{"formula": "zirconium platinum germanide (ZrPtGe)", "sg": "Pnma, orthorhombic", "case": "(001) surface plane, t_film = 3.8 Å", "xc": "DFT (PBEsol)", "density of electronic states g(E) within roughly 0.2 eV on either side of the Fermi level [states/eV per atom]": 1.017}